| formula | space group | case | functional | remark | result |
|---|---|---|---|---|---|
| diamond cubic elemental silicon | Fd-3m | complex of an oxygen interstitial defect and a fluorine interstitial defect (O_i–F_i), total magnetic moment 1 μB for q = 0 and 0 μB for q = -1, metastable configuration at q = -1 | HSE06 + one-dimensional multiphonon theory | one charge is never the lowest (negative U); one charge would lose its carrier to a band; such values missed their lab check badly, and real capture can be far faster | direct multiphonon capture cross-section at 300 K (electron capture at charge 0) 5.2e-16 cm²; direct multiphonon capture cross-section at 150 K (electron capture at charge 0) 9.6e-17 cm²; direct multiphonon capture cross-section at 450 K (electron capture at charge 0) 8.1e-16 cm²; direct multiphonon capture coefficient at 300 K (electron capture at charge 0) 1.1e-08 cm³/s; activation energy of the capture cross-section near 300 K (electron capture at charge 0) 0.04 eV |
| SiH4 adsorbate on tetragonal MoSi2(112) (Si termination) precovered with CO at 9.7 nm⁻² | - | simulation cell of 1.24 nm² in the surface plane | rev-vdW-DF2 | this method missed its lab check on clean surfaces; the surface itself rearranges; an adsorbed state may be short-lived; the layer has a lower arrangement that the search missed; may include a further rebuilding of the surface | adsorption energy (negative if bound) -0.36 eV; change in adsorption energy from the clean surface (positive if weaker) -0.14 eV |
| dissociation of adsorbed Al(C2H5)2I into adsorbed Al(C2H5)I and C2H5 on Al/Cu-terminated η2-CuAl(001) (axis setting b < c < a) | - | - | harmonic transition-state theory on rev-vdW-DF2 | this method missed its lab check on barriers | log10 of the forward rate constant in s⁻¹ (200 °C) 11.2; log10 of the forward rate constant in s⁻¹ (300 °C) 11.5; log10 of the forward rate constant in s⁻¹ (400 °C) 11.7; log10 of the backward rate constant in s⁻¹ (300 °C, per site at unit coverages) 9.3; log10 of the reaction probability per collision from the gas (300 °C) 0.0 |
| Si0.5Ge0.5(100), with OH on each dimer's Si and H on its Ge, on alternate sides of the row | - | band of the Ge-H stretch of GeH bonded to three Si (one mode per cell) at the reacting site before the step O-H* + SiMe3(NMe2) → O-SiMe3* + HNMe2, 1.2 nm² cell | r2SCAN+rVV10 | not checked against measurements; one random arrangement of the alloy | infrared intensity (per cell, field normal to the surface) 42 km/mol |
| one adsorbed Bi atom on the bare (100) surface of TiC | - | - | RPBE | the same calculation in r2SCAN+rVV10 missed its lab check on metal adatoms | adsorption energy from the free atom (negative if bound) -1.707 eV |
| adsorbed CH3N(C)CHCHO on Co(0001) | - | - | rev-vdW-DF2 | this method missed its lab check | formation energy (against CH4(g), NH3(g), H2O(g) and H2(g)) 4.61 eV |
| antipolar Pbca phase of HfO2 with Tm substituted on 12.5% of the cation sites and 3.12% of the O sites vacant for charge compensation | - | cell and ions relaxed to zero stress, single Hf28Tm4O62 SQS cell | DFT (r2SCAN) | not checked against measurements | shortest edge of the pseudocubic cell 5.049 Å; middle edge of the pseudocubic cell 5.117 Å; longest edge of the pseudocubic cell 5.249 Å |
| Si vacancy (V_Si) near the SiO2/4H-SiC(1-100) interface | - | in 4H-SiC, 2.1 Å from interface 2, site coordinated by 4 C | hybrid DFT (HSE06) | one site in one model | net spin moment (charge state -2) 2 μB; shortest distance across the vacancy, C-C (charge state -2) 3.22 Å; largest Hirshfeld spin of one atom, on C (charge state -2) 0.56 μB |
| step O3* → O2* + O* on p-cymene-precovered Ru(10-15) (0.6 p-cymene/nm²) | - | 1.69 nm² cell, cymene: p-cymene | r2SCAN+rVV10//rev-vdW-DF2 | the same calculation in rev-vdW-DF2 missed its lab check on clean surfaces' barriers; an adsorbed state may be short-lived; it may split as it lands; the search may have missed a lower arrangement of the layer; no saddle, as the path falls straight to the products; a reactant or product has no intact minimum | energy of the proposed path's top above the separately adsorbed products 3.82 eV |
| titanium(III) nitride | Fm-3m | cleavage along a (100) plane doped with Cr at Ti sites, Cr sheet, 2.79 per nm² or 1 per 4 primitive cells of the plane, charge-balanced cell, separation between atomic planes 2.12 Å apart, outermost atoms Ti and N on either side | DFT (r2SCAN) | - | largest atomic magnetic moment (at a rigid opening of 2.2 Å) 2.80 μB; largest atomic magnetic moment (rigidly separated, far apart) 2.84 μB |
| zinc-blende indium monophosphide | F-43m | complex of a vacant phosphorus site and phosphorus-site sulfur (VP–SP), charge +1, spin 1/2, about C1 symmetry, nucleus: S with 3 In at 2.58 to 2.61 Å, part of the defect, 6.27 Å from the atom with the most spin | r2SCAN on HSE06 geometries | this charge is never the stable one; the isotropic part lacks core polarization | isotropic ³³S hyperfine coupling a 24.5 MHz; axial ³³S hyperfine coupling b (A∥ = a + 2b) 1.10 MHz |
| C-type yttrium sesquioxide | - | complex of yttrium-site silicon and oxygen-site nitrogen (SiY–NO), charge +2, C1 symmetry, local vibrational mode: the 2nd highest of 5 | RPBE at r2SCAN's lattice | its lab check passed, but had no case like this | harmonic wavenumber 791 cm-1 |
| solid Os2(C5HF6N2)2(CO)6 (C5HF6N2 has SMILES FC(F)(F)c1cc(C(F)(F)F)[n-]n1) | - | molecular crystal, space group P-421m, 2 formula units per primitive cell | r2SCAN+rVV10//rev-vdW-DF2 | the same calculation in rev-vdW-DF2 missed its lab check on differences between like compounds; melting and decomposition are ignored | log10 of the vapor pressure in Pa (75 °C) -3.7; log10 of the vapor pressure in Pa (125 °C) -0.9; log10 of the vapor pressure in Pa (175 °C) 1.2 |
| Ta2AlC | P63/mmc | Cd on Ta's site | DFT (r2SCAN) | - | magnetic moment of Cd 0 μB; relaxation volume 5.1 Å³; shortest Cd-C distance 2.56 Å; shortest Cd-Al distance 2.65 Å; shortest Cd-Ta distance 3.10 Å |
| bixbyite diindium trioxide | - | complex of indium-site zinc and oxygen-site nitrogen (ZnIn–NO), charge +4, C1 symmetry, local vibrational mode: the 2nd highest of 4 found about its light atoms, mainly a stretch of O-N | HSE06 at r2SCAN's lattice | its lab check passed, but had no case like this; the defect has a further local mode, which wasn't calculated | harmonic wavenumber 1441 cm-1 |
| amorphous form of Ga2O3 | - | O atom (bonded to 3 Ga; 2.88 Å from the defect) at an O vacancy (charge +2; the missing O was bonded to 3 Ga; nearest metals Ga at 1.9 Å, Ga at 1.9 Å, Ga at 2.0 Å, Ga at 3.1 Å and Ga at 3.2 Å) | LAK on r2SCAN geometries | such values missed their lab check; a learned potential made the glass | quadrupole coupling C_Q of ¹⁷O 5.25 MHz |
| amorphous 3:1:1 indium-gallium-zinc oxide | - | Ga atom (bonded to 4 O; 3.57 Å from the defect) at an O vacancy holding one H (charge -1; as H on metal; the missing O was bonded to 2 In and 2 Zn; nearest metals Zn at 1.7 Å, Zn at 1.9 Å, In at 2.4 Å, Zn at 2.5 Å and Ga at 3.2 Å) | DFT (r2SCAN) | such values missed their lab check; a learned potential made the glass; it may ionize in a larger cell; metals trap two of the electrons, and in HSE06 such forms are almost never as stable as charge +1; includes a lasting rearrangement of the glass | quadrupole coupling C_Q of ⁷¹Ga -11.7 MHz; field-gradient asymmetry η 0.67 |
| amorphous ternary oxide containing gallium and zinc in a mole ratio of 1 to 1 | - | Ga atom (bonded to 4 O; 3.66 Å from the defect) at interstitial H (charge -1; as a hydroxyl; nearest metals Zn at 2.2 Å, Ga at 2.5 Å, Zn at 2.5 Å, Zn at 2.7 Å and Ga at 3.0 Å) | DFT (r2SCAN) | not checked against measurements; a learned potential made the glass; metals trap two of the electrons; without the cell's charged background, about 0.2 eV higher per unit of positive charge; with the core hole its sign may differ | initial-state Ga 1s binding-energy shift (relative to its element's mean in the defect-free film) 0.01 eV; initial-state Ga 1s binding-energy shift (relative to the same atom without the defect) 0.00 eV |
| low-density amorphous structure of InGaZnO4 at 5.24 grams per cubic centimetre | - | Ga atom (bonded to 4 O; 3.33 Å from the defect) at an O vacancy holding one H (charge -1; as H on metal; the missing O was bonded to 2 In and 1 Zn; nearest metals In at 1.5 Å, In at 1.8 Å, Zn at 2.1 Å, Ga at 3.3 Å and Zn at 3.5 Å) | LAK on r2SCAN geometries | such values missed their lab check; a learned potential made the glass; it may ionize in a larger cell; metals trap two of the electrons, and in HSE06 such forms are almost never as stable as charge +1 | quadrupole coupling C_Q of ⁷¹Ga 25.8 MHz |
| Si-doped polar orthorhombic Hf0.25Zr0.75O2 (Pca2₁) with Si on 3.12% of cation sites | - | fully relaxed (zero stress), one Zr24Hf7SiO64 SQS realization, single ferroelectric domain, Voigt axes 1 ∥ long lattice vector and 3 ∥ P counted from fluorite | hybrid DFT (HSE06) | not checked against measurements | piezoelectric constant e33 -1.60 C/m²; piezoelectric constant e31 -2.31 C/m²; piezoelectric constant e32 -1.72 C/m²; piezoelectric constant e15 -0.51 C/m²; piezoelectric constant e24 0.74 C/m² |
| one V atom on free-standing monolayer h-BN with a 21.8° tilt boundary of pentagons and heptagons, with N-N bonds | - | - | HSE06+rVV10 on r2SCAN+rVV10 geometries | not checked against measurements | barrier to pass through the sheet from its deepest site 2.72 eV |
| gaseous FeBr2(CO) | - | name: dibromo(carbonyl)iron | binary-encounter-Bethe (BEB) theory on G0W0 levels//ωB97X-D3(BJ) | not checked against measurements | electron-impact ionization rate coefficient (Maxwellian electrons, kT = 2 eV) 4.5e-16 m³/s; electron-impact ionization rate coefficient (Maxwellian electrons, kT = 3 eV) 3.6e-15 m³/s; electron-impact ionization rate coefficient (Maxwellian electrons, kT = 5 eV) 2.2e-14 m³/s; electron-impact ionization rate coefficient (Maxwellian electrons, kT = 10 eV) 1.1e-13 m³/s |
| monoclinic (P21/c) Hf0.5Zr0.5O2 with S on 1.56% of the anion sites | - | cell and ions relaxed to zero stress, single Hf16Zr16O63S SQS cell | r2SCAN+rVV10 | - | mean static permittivity (at fixed strain) 19.2; lowest principal static permittivity (at fixed strain) 15.8; middle principal static permittivity (at fixed strain) 20.0; highest principal static permittivity (at fixed strain) 21.9 |
| amorphous Ga-Zn oxide (Ga:Zn = 2:1) | - | O atom (neighbours Ga at 1.88 Å (which has 4 O), Ga at 1.91 Å (4 O), Zn at 1.93 Å (3 O); 2.98 Å from the defect) at an O vacancy (charge +2; the missing O was bonded to 2 Ga and 1 Zn; nearest metals Zn at 2.6 Å, Zn at 3.0 Å, Ga at 3.1 Å, Ga at 3.2 Å and Ga at 3.6 Å), 1 eV broadening, energy scale calibrated to ZnO's measured peak | r2SCAN with a full core hole | such values missed their lab check; a learned potential made the glass | onset of the O K-edge absorption (where the cross-section reaches 0.25 Mb) 532.75 eV; centroid of the O K-edge absorption (over 528 to 548 eV) 538.48 eV; peak energy of the O K-edge absorption (1st of 3 peaks) 533.9 eV; peak energy of the O K-edge absorption (2nd of 3 peaks) 537.6 eV; peak energy of the O K-edge absorption (3rd of 3 peaks) 542.4 eV |